DFT results

- SbSiTe3 (space group R-3), (0001) facet, terminated by 3 Te over Si, from the bulk band edges: HSE ionization energy 4.84 eV
- cubic magnesium arsenide (space group Ia-3), Cu on the Mg site, under the most favorable growth conditions for the defect: r2SCAN with HSE06 band edges (remark: further charges may be stable) formation energy with Fermi level at valence band top (charge 0) 1.21 eV, formation energy with Fermi level at valence band top (charge -1) 2.01 eV
- magnesium metasilicate orthopyroxene, F on the O site, Wyckoff site 8c, atomic coordinates 0.19, 0.57, 0.98: r2SCAN with HSE06 band edges zero phonon line (hole capture at charge -1) 5.47 eV, relaxation energy (hole capture at charge -1) 1.96 eV, mean phonon energy (hole capture at charge -1) 77 meV, lower bound on the Huang Rhys factor (hole capture at charge -1) 25.5, classical barrier to nonradiative capture (hole capture at charge -1) 1.57 eV, emission peak if radiative (hole capture at charge -1) 3.51 eV
- Ba4Ga2O7 (space group P21/c), (010) surface, ending in Ba over Ba2O: r²SCAN filled surface states above valence top 0.28 eV, tensile surface stress averaged over directions 0.4 N/m
- orthorhombic copper zinc silicon sulfide, Cu-on-Zn antisite, under the most favorable growth conditions for the defect: r2SCAN with HSE06 band edges formation energy with Fermi level in mid gap -0.45 eV
- niobium trisulfide-HP, neutral Nb vacancy defect, in the niobium-rich limit, 2e position at fractional coordinates 0.34, 0.25, 0.04: r2SCAN+rVV10 unrelaxed formation energy 6.11 eV, change of net moment 0.1 μB
- KLi4NbO5 (space group P-1), F on the O site, crystallographic site 2i, (x, y, z) = (0.47, 0.16, 0.78): r2SCAN with HSE06 band edges transition level above valence band (+1/0) 4.32 eV, transition level below conduction band (+1/0) 1.27 eV
- AlO6SbZr (space group P42nm), (111) facet, terminated by O over Sb, from the bulk band edges: r²SCAN electron affinity 3.82 eV
- strontium yttrium oxide (space group Fd-3m), O self-interstitial, under the most favorable growth conditions for the defect: r2SCAN with HSE06 band edges formation energy with Fermi level in mid gap 1.32 eV
- In5La3 (space group Cmcm), (001) facet, terminated by In over 2 La: r²SCAN work function 3.48 eV
- In2TeSe4 (space group I4/m), Se on In's site: r2SCAN+rVV10 with HSE06 band edges (remark: further charges may be stable) emission width at 300 K (electron capture at charge 0) 0.32 eV
- Mg2SeS (space group R-3m), interstitial Se: DD-RSH-CAM (remark: further charges may be stable) transition level above valence band (0/-2) 3.30 eV, transition level below conduction band (0/-2) 0.11 eV